Simulation summary

ZnCuSn2O6 (#146); MS2 (remark: doubtful: it includes the strain energy of another functional's geometry); formation energy: -1.35 eV per atom
Ba2IrO3 (#71); PBEsol; formation energy: -1.99 eV per atom
Mg3Y3PtCu2 (#189); MS-B86bl; formation energy: -0.45 eV per atom
Zr2NiGeSi (#12); BEEF-vdW (remark: doubtful: it includes the strain energy of another functional's geometry); formation energy: -0.85 eV per atom
BaThSb2 (#166); r2SCAN+SOC (remark: doubtful: it includes the strain energy of another functional's geometry); formation energy: -1.29 eV per atom
Sr2Zn6Ga3 (#189); rev-vdW-DF2 (remark: doubtful: it includes the strain energy of another functional's geometry); formation energy: -0.27 eV per atom
YbIr2 (#227); r2SCAN (remark: doubtful: two programs disagree under PBEsol); formation energy: -0.78 eV per atom
Au3Ge2 (#2); r2SCAN-L (remark: doubtful: it includes the strain energy of another functional's geometry); formation energy: 0.15 eV per atom
Mg4La2PtAg (#38); r2SCAN+SOC (remark: doubtful: it includes the strain energy of another functional's geometry); formation energy: -0.48 eV per atom
CdHgSSe (Cm); TM (remark: doubtful: it includes the strain energy of another functional's geometry); formation energy: -0.33 eV per atom
Rh6SnPb (#65); HSE06; formation energy: -0.26 eV per atom
Cs4RbCuSb2 (R-3m); HSE06 (remark: doubtful: it includes the strain energy of another functional's geometry); formation energy: -0.40 eV per atom